## RuAl with 1.5% Au for Ru
PBE results
γ$_{APB}$ (glide plane): 762 mJ/m²
anti-phase boundary (APB) energy on the cross-slip plane: 1020 mJ/m²
solute-induced change in lattice parameter: 0.124 %
site-exchange energy: 3.15 eV

## Ni$_{3}$Ge containing 6% vanadium in place of germanium
PBE results
γ$_{APB}$ (glide plane): 457 mJ/m²
anti-phase boundary (APB) energy on the cross-slip plane: 411 mJ/m²
solute-induced change in lattice parameter: -0.160 %